crystal  case  functional  remark  result
amorphous indium zinc oxide with an atomic In:Zn ratio of 2:1  In atom (bonded to 5 O; 3.56 Å from the defect) at an O vacancy holding one H (charge -1; as H on metal; the missing O was bonded to 2 In and 2 Zn; nearest metals Zn at 1.8 Å, In at 1.8 Å, Zn at 2.3 Å, In at 2.3 Å and Zn at 3.3 Å)  DFT (r2SCAN)  such values missed their lab check, which had only other elements; a learned potential made the glass; the structure isn't a minimum in HSE06; it may ionize in a larger cell; metals trap two of the electrons, and in HSE06 such forms are almost never as stable as charge +1  C_Q (e²qQ/h) of ¹¹⁵In 212 MHz; electric field gradient asymmetry parameter 0.55
amorphous In-Ga-Zn-O (In:Ga:Zn = 2:1:3)  In atom (bonded to 5 O and 1 H; to 6 O without the defect; 2.23 Å from the defect) at an O vacancy holding one H (charge +1; as H on metal; the missing O was bonded to 1 In, 1 Ga and 2 Zn; nearest metals Zn at 1.8 Å, Zn at 1.9 Å, In at 2.2 Å, Ga at 2.3 Å and Zn at 3.4 Å)  DFT (r2SCAN)  such values missed their lab check, which had only other elements; a learned potential made the glass  C_Q (e²qQ/h) of ¹¹⁵In 335 MHz; electric field gradient asymmetry parameter 0.50
amorphous indium zinc oxide with an atomic In:Zn ratio of 5:1  In atom (bonded to 6 O; 3.81 Å from the defect) at interstitial H (charge -1; as H on metal; nearest metals In at 1.9 Å, In at 1.9 Å, In at 3.1 Å, In at 3.3 Å and Zn at 3.4 Å)  DFT (r2SCAN)  such values missed their lab check, which had only other elements; a learned potential made the glass; usually not the lowest form at this charge  C_Q (e²qQ/h) of ¹¹⁵In 218 MHz; electric field gradient asymmetry parameter 0.14
amorphous indium gallium oxide with an atomic In:Ga ratio of 2:1  In atom (bonded to 6 O; 2.71 Å from the defect) at interstitial H (charge -1; as a hydroxyl; nearest metals Ga at 2.4 Å, In at 2.5 Å, In at 2.7 Å, In at 2.9 Å and In at 3.0 Å)  DFT (r2SCAN)  such values missed their lab check, which had only other elements; a learned potential made the glass; the structure isn't a minimum in HSE06; it may ionize in a larger cell; metals trap two of the electrons, and in HSE06 such forms are almost never as stable as charge +1  C_Q (e²qQ/h) of ¹¹⁵In 343 MHz; electric field gradient asymmetry parameter 0.30
In$_2$O$_3$ in the amorphous state  In atom (bonded to 5 O; 3.57 Å from the defect) at two interstitial H from a split H2 (charge 0; as one H on metal and a hydroxyl; the metals nearest to either H are In at 1.7 Å, In at 2.7 Å, In at 2.8 Å, In at 2.9 Å and In at 3.2 Å)  DFT (r2SCAN)  such values missed their lab check, which had only other elements; a learned potential made the glass; includes a lasting rearrangement of the glass  C_Q (e²qQ/h) of ¹¹⁵In 198 MHz; electric field gradient asymmetry parameter 0.64
amorphous In-Ga-Zn-O (In:Ga:Zn = 3:1:1)  In atom (bonded to 6 O; 3.67 Å from the defect) at an O vacancy with one H 2.7 Å away (charge -1; as H on metal; the missing O was bonded to 4 In; the metals nearest to the vacant site are In at 1.9 Å, In at 2.3 Å, In at 2.6 Å, In at 2.7 Å and In at 2.8 Å)  DFT (r2SCAN)  such values missed their lab check, which had only other elements; a learned potential made the glass; it may ionize in a larger cell; metals trap two of the electrons, and in HSE06 such forms are almost never as stable as charge +1  C_Q (e²qQ/h) of ¹¹⁵In -213 MHz; electric field gradient asymmetry parameter 0.46
amorphous In-Ga-Zn-O (In:Ga:Zn = 4:1:1)  In atom (bonded to 6 O; 3.34 Å from the defect) at interstitial H (charge +1; as a hydroxyl; nearest metals Ga at 2.6 Å, In at 2.6 Å, In at 2.8 Å, In at 3.0 Å and In at 3.3 Å)  HSE06 on r2SCAN geometries  such values missed their lab check, which had only other elements; a learned potential made the glass; the structure isn't a minimum in HSE06; includes a lasting rearrangement of the glass  C_Q (e²qQ/h) of ¹¹⁵In 109 MHz
amorphous In-Ga oxide (In:Ga = 3:1)  In atom (bonded to 6 O; 3.06 Å from the defect) at interstitial H (charge -1; as H on metal; nearest metals In at 1.9 Å, In at 1.9 Å, In at 2.4 Å, In at 3.1 Å and In at 3.2 Å)  HSE06 on r2SCAN geometries  such values missed their lab check, which had only other elements; a learned potential made the glass; usually not the lowest form at this charge  C_Q (e²qQ/h) of ¹¹⁵In 259 MHz
amorphous In-Ga-Zn-O (In:Ga:Zn = 2:3:1)  In atom (bonded to 5 O; 3.43 Å from the defect) at interstitial H (charge -1; as a hydroxyl; nearest metals Ga at 2.5 Å, In at 2.7 Å, In at 2.8 Å, In at 3.0 Å and Ga at 3.0 Å)  DFT (r2SCAN)  such values missed their lab check, which had only other elements; a learned potential made the glass; it may ionize in a larger cell; metals trap two of the electrons, and in HSE06 such forms are almost never as stable as charge +1  C_Q (e²qQ/h) of ¹¹⁵In -210 MHz; electric field gradient asymmetry parameter 0.66
amorphous In-Ga-Zn-O (In:Ga:Zn = 3:2:1)  In atom (bonded to 5 O; 3.59 Å from the defect) at interstitial H (charge +1; as a hydroxyl; nearest metals Ga at 2.4 Å, In at 2.5 Å, In at 2.8 Å, In at 2.9 Å and In at 3.0 Å)  HSE06 on r2SCAN geometries  such values missed their lab check, which had only other elements; a learned potential made the glass  C_Q (e²qQ/h) of ¹¹⁵In 261 MHz
amorphous indium gallium oxide with an atomic In:Ga ratio of 1:1  In atom (bonded to 5 O and 1 H; to 6 O without the defect; 2.05 Å from the defect) at an O vacancy holding one H (charge +1; as H on metal; the missing O was bonded to 2 In and 2 Ga; nearest metals Ga at 1.6 Å, In at 2.2 Å, In at 2.3 Å, Ga at 2.6 Å and Ga at 3.6 Å)  DFT (r2SCAN)  such values missed their lab check, which had only other elements; a learned potential made the glass  C_Q (e²qQ/h) of ¹¹⁵In -245 MHz; electric field gradient asymmetry parameter 0.73
amorphous In-Zn oxide (In:Zn = 1:1)  In atom (bonded to 5 O; 3.88 Å from the defect) at an O vacancy holding one H (charge +1; as H on metal; the missing O was bonded to 2 In and 2 Zn; nearest metals Zn at 1.9 Å, In at 2.1 Å, Zn at 2.6 Å, In at 3.0 Å and In at 3.6 Å)  HSE06 on r2SCAN geometries  such values missed their lab check, which had only other elements; a learned potential made the glass  C_Q (e²qQ/h) of ¹¹⁵In -107 MHz
amorphous In-Ga-Zn-O (In:Ga:Zn = 2:1:1)  In atom (bonded to 5 O; 2.97 Å from the defect) at an O vacancy with one H 2.2 Å away (charge -1; as H on metal; the missing O was bonded to 1 In and 2 Ga; the metals nearest to the vacant site are Ga at 1.0 Å, Ga at 1.8 Å, In at 2.7 Å, In at 3.0 Å and Zn at 3.4 Å)  DFT (r2SCAN)  such values missed their lab check, which had only other elements; a learned potential made the glass; metals trap two of the electrons, and in HSE06 such forms are almost never as stable as charge +1  C_Q (e²qQ/h) of ¹¹⁵In 181 MHz; electric field gradient asymmetry parameter 0.75
amorphous In-Ga-Zn-O (In:Ga:Zn = 2:1:2)  In atom (bonded to 4 O; to 5 O without the defect; 2.60 Å from the defect) at an O vacancy (charge +2; the missing O was bonded to 2 In, 1 Ga and 1 Zn; nearest metals Zn at 2.0 Å, Ga at 2.5 Å, In at 2.6 Å, In at 2.7 Å and Ga at 2.8 Å)  HSE06 on r2SCAN geometries  such values missed their lab check, which had only other elements; a learned potential made the glass  C_Q (e²qQ/h) of ¹¹⁵In 225 MHz
amorphous In-Zn oxide (In:Zn = 1:3)  In atom (bonded to 4 O at 2.01 to 2.10 Å), defect-free, quenched sample 5  HSE06 on r2SCAN geometries  such values missed their lab check, which had only other elements; a learned potential made the glass  C_Q (e²qQ/h) of ¹¹⁵In 302 MHz
amorphous In-Ga-Zn-O (In:Ga:Zn = 3:1:2)  In atom (bonded to 6 O; to 7 O without the defect; 3.69 Å from the defect) at interstitial H (charge -1; as a hydroxyl; nearest metals Zn at 2.6 Å, In at 2.8 Å, Ga at 2.8 Å, In at 2.8 Å and Zn at 2.9 Å)  HSE06 on r2SCAN geometries  such values missed their lab check, which had only other elements; a learned potential made the glass; it may ionize in a larger cell; metals trap two of the electrons, and in HSE06 such forms are almost never as stable as charge +1  C_Q (e²qQ/h) of ¹¹⁵In -146 MHz
InGaZnO$_4$ in the amorphous state  In atom (bonded to 6 O; 3.58 Å from the defect) at an O vacancy with one H 2.1 Å away (charge -1; as H on metal; the missing O was bonded to 1 Ga and 2 Zn; the metals nearest to the vacant site are Zn at 1.4 Å, Ga at 1.6 Å, Zn at 2.8 Å, Zn at 3.4 Å and Zn at 3.6 Å)  LAK on r2SCAN geometries  such values missed their lab check, which had only other elements; a learned potential made the glass; metals trap two of the electrons, and in HSE06 such forms are almost never as stable as charge +1  C_Q (e²qQ/h) of ¹¹⁵In 186 MHz
amorphous In-Ga-Zn-O (In:Ga:Zn = 10:1:1)  In atom (bonded to 5 O at 2.10 to 2.28 Å), quenched sample no. 5, free of defects  HSE06 on r2SCAN geometries  such values missed their lab check, which had only other elements; a learned potential made the glass  C_Q (e²qQ/h) of ¹¹⁵In 223 MHz
amorphous In-Zn oxide (In:Zn = 1:2)  In atom (bonded to 5 O at 2.07 to 2.20 Å), defect-free, quenched sample 4  DFT (r2SCAN)  such values missed their lab check, which had only other elements; a learned potential made the glass  C_Q (e²qQ/h) of ¹¹⁵In -212 MHz; electric field gradient asymmetry parameter 0.46